(111)-oriented bixbyite Y₂O₃ with a clean surface, reaction Y* + CH3OH(g) → Y(OCH3)* + H* (on O) at a top Y atom (originally bonded to 5 O), A = 1.94 nm² per surface cell by r²SCAN+rVV10 (remark: not checked against measurements; a state may be metastable) => ΔE_uptake of the ligand -2.29 eV
RuAl (space group Pm-3m), Mn-Mn pair (Mn on Al's site), CsCl type structure, 108-site supercell, 5.18 Å apart, on lattice sites 5.17 Å apart, sharing 1 host neighbour, parallel moments by DFT (r2SCAN) => magnetic moment on the Mn atom 3.14 μB
baddeleyite-type hafnium oxide, complex formed by a Ba-for-Hf substitution and a F-for-O substitution, at the O site with 3 Hf neighbors (average distance 2.08 Å), spin moment 1 μB in the -2 charge state and 0 μB in the -3 charge state by hybrid DFT (HSE06) (remark: it has rearranged away from the named sites; one charge is never the lowest (negative U); the host also self-traps holes; such energies were too low in their lab check) => vertical luminescence energy for valence-band hole capture, initial defect charge -3 4.66 eV
anatase TiO2 (space group I41/amd), vacancy of Ti, net spin 1 μB at charge -1 and 0 μB at charge -2, in a metastable form at charge -2 by DFT (r2SCAN) (remark: one charge is never the lowest (negative U); such values missed their lab check) => Franck–Condon energy EFC in final charge state -1, from the ground-state geometry of initial charge state -2 1.24 eV, SHR in charge state -1, from the geometry of charge state -2 24, energy of the effective phonon mode at charge -1, 1D configuration coordinate for the -1/-2 transition 46 meV, Franck–Condon energy EFC in final charge state -2, from the ground-state geometry of initial charge state -1 1.27 eV, SHR in charge state -2, from the geometry of charge state -1 22, energy of the effective phonon mode at charge -2, 1D configuration coordinate for the -1/-2 transition 52 meV
H:Si(100)-2×1 with both atoms of every dimer singly terminated, reaction Si-H* + WCl5 → Si-WCl4* + HCl (ligand exchange on a hydrogen-ended surface), lateral cell size 1.18 nm² by r²SCAN+rVV10 => out-of-plane dipole moment change per cell from the starting surface to the transition state (outward positive) -0.26 e Å, net Hirshfeld charge on the reacting Si centre at the saddle point -0.04 e, net Hirshfeld charge on the reacting H centre at the saddle point -0.01 e, net Hirshfeld charge on the reacting W centre at the saddle point 0.65 e, net Hirshfeld charge on the reacting Cl centre at the saddle point -0.05 e, change in slab dipole per cell along the outward normal from before to after the step, once any volatile product has left -0.18 e Å
GaN(101̄0) slab with a single H adsorbed on every top-layer N and a single NH₂ on every top-layer Ga, band of the rock of NH2 bonded to Ga (2 modes per cell) at the reacting site before the step N-H* + SiMe3(NMe2) → N-SiMe3* + HNMe2, A_cell = 1.0 nm² by DFT-PBEsol (remark: not checked against measurements; rough, from few k-points) => IR intensity per cell summed over both in-plane directions 160 km/mol
the reaction ZrBr2* + H* → ZrBr* + HBr* on Si-terminated ZrSi2(021) (axes c < a < b) by rev-vdW-DF2 (remark: this method missed its lab check; only an estimate, as no saddle converged) => activation barrier from reactants adsorbed at infinite separation 2.10 eV
Ruddlesden-Popper Sr₃Ti₂O₇ supercell (2 f.u.) in which Ba replaces 4 of the Sr atoms, most stable configuration found, zero-stress relaxation, SG I4/mmm, axes a ≤ b as in the ideal Ruddlesden-Popper cell by DFT (LDA) (remark: the same calculation in r2SCAN+rVV10 missed its lab check; functionals disagree on whether it's polar) => soft-mode dielectric strength normalised to the sum over all polar phonons (E ∥ a) 0.96, soft-mode share of the b-axis lattice permittivity 0.96
BaTiO₃ (perovskite, 8 f.u. cell, 3 Nd in place of Ba, 3 Al in place of Ti), one SQS supercell relaxed to zero stress, P1 symmetry by DFT-PBEsol (remark: not checked against measurements) => lowest optical phonon frequency ω(Γ) for the 40-atom cell with no LO-TO correction 47 cm-1, frequency of the hardest optical Γ mode in the 40-atom cell with no LO-TO correction 802 cm-1
β-gallium oxide, Hg-for-Ga substitution, charge state 0, total spin 1/2, Ga site with CN = 6 (avg. Ga–O 2.00 Å), point group ≈ C1 by DD-PBE0 on HSE06 geometries => total spin population on the Ga atoms 0.00 electrons, total spin population on the Hg atoms 0.26 electrons, total spin population on the O atoms 0.74 electrons
Mo3Si (space group Pm-3n), Pd migration by the vacancy mechanism, on Mo's site, paired with a vacancy of Mo by RPBE on r²SCAN geometries (remark: the same calculation in r2SCAN missed its lab check; an upper bound) => activation energy of diffusion at a fixed vacancy concentration 1.75 eV
gaseous RuOF3, name: trifluorooxoruthenium by binary-encounter-Bethe (BEB) theory on G0W0 levels//ωB97X-D3(BJ) (remark: not checked against measurements) => rate coefficient for ionization by electron impact (Maxwell–Boltzmann distribution, k_BT_e = 2 eV) 5.3e-17 m³/s, rate coefficient for ionization by electron impact (Maxwell–Boltzmann distribution, k_BT_e = 3 eV) 6.7e-16 m³/s, rate coefficient for ionization by electron impact (Maxwell–Boltzmann distribution, k_BT_e = 5 eV) 6.4e-15 m³/s, rate coefficient for ionization by electron impact (Maxwell–Boltzmann distribution, k_BT_e = 10 eV) 4.5e-14 m³/s
InN(0001):H, reaction Al(CH3)3(g) + H* → Al(CH3)2* + CH4(g) (exchange with a surface group; the molecule's C atom bonds to the surface group's H atom, and the rest of the molecule stays on the surface) at a surface In atom, fractional H surface coverage 0.75, slab supercell with 1.30 nm² surface area per side by HSE06-D3(BJ)//r²SCAN+rVV10 (remark: not checked against measurements; a carrier lies partly on the slab's underside; its electronic state is in doubt; the barrier may be largely the molecule's release from another site; the product isn't quite the equation's) => reverse barrier height with respect to the products in their adsorbed state 1.73 eV
hexagonal lanthanum oxide, complex formed by a Hf-for-La substitution and a Zr-for-La substitution, charge-state-specific ground-state geometry by hybrid DFT (HSE06) (remark: not checked against measurements) => formation energy change ΔE_form of the defect in charge state 0 for a -1.5% hydrostatic change in cell volume -58 meV, formation energy change ΔE_form of the defect in charge state 0 for a +1.5% hydrostatic change in cell volume 22 meV, formation enthalpy change of the defect in charge state 0 with -2% equibiaxial strain in the (001) plane -442 meV, formation enthalpy change of the defect in charge state 0 with +2% equibiaxial strain in the (001) plane 266 meV, change in defect formation energy at -1% strain under uniaxial stress along [100] for charge state 0, most favorable orientation -85 meV, change in defect formation energy at +1% strain under uniaxial stress along [100] for charge state 0, most favorable orientation -64 meV
dimerized Si₀.₅Ge₀.₅(100)-(2×1) with all dimer atoms singly capped by hydrogen, etch step F2(g) → F (on the site's neighbour Si) + F (on the site's own Si), with the surface's Si-Si (the named bond) parted (the first reaction of F2 near the Si-Si back bond of (*GeH)(*Si)2SiH), near the site: one Si that starts bonded to Si at 2.35, Si at 2.36, Si at 2.40 and Ge at 2.41 Å, 1.22 nm² cell by r²SCAN+rVV10 (remark: its k-points omit Γ, so the gap may be too wide; one random arrangement of the alloy) => theoretical gap between the highest occupied and lowest unoccupied levels of the thin slab before reaction, including surface states 1.68 eV, theoretical band gap of the thin slab with adsorbed products, including surface states 1.72 eV
InAlP2 (P-4m2) with Be on 12.5% of the Al sites (1.4×10²¹ cm⁻³), ordered alloy, periodic array of neutral dopants, at the undoped r2SCAN lattice, no spin-orbit coupling by TASK on r²SCAN geometries (remark: the same calculation in HSE06 missed its lab check) => plasma effective mass of holes (undoped host, rigid bands, same carrier density) 0.676 m₀, bare plasma energy for the same number of holes in the rigid bands of the undoped host 1.67 eV